Simulation summary

At the r2SCAN+rVV10 shifted to the HSE06 gap level, Ho<sub>2</sub>SiI<sub>2</sub> (R-3m) (remark: 4f levels left out) shows a direct absorption coefficient at 589 nm of 32 per μm.